First-principles data

wurtzite zinc sulfide (P6_3mc, no. 186), input structure: wurtzite (B4)
functional: DFT (LDA)
remark: doubtful: it includes the strain energy of another functional's geometry
energy per atom referenced to form 1 in space group P63mc: 2.84 meV atom⁻¹

6H-silicon carbide (P6_3mc, no. 186), initial structure: P63mc, variant 2
functional: PBE+D3(BJ)
energy per atom referenced to form 1 in space group P63mc: -0.14 meV atom⁻¹